zinc-blende boron nitride, Cr$_\text{B}$, 1 of 27 replaced | r2SCAN | net spin magnetisation per cell 3 μB | maximum local spin moment 2.216 μB
BiLuO$_{6}$Sr$_{2}$ (C2/m), Hf$_\text{Lu}$, 1 of 4 replaced | optPBE-vdW (remark: doubtful) | net spin magnetisation per cell 0.329 μB | maximum local spin moment 0.036 μB
In4Al2P3As3 (P3m1), Fe substituting for Al (site 1 of 2), 1 in 8 | MGGAC | net spin magnetisation per cell 5 μB | maximum local spin moment 3.790 μB
CdKN$_{3}$O$_{6}$ (R3), Va$_\text{N}^{0}$, supercell of 33 atoms | r2SCAN | net spin magnetisation per cell 1 μB | maximum local spin moment 0.385 μB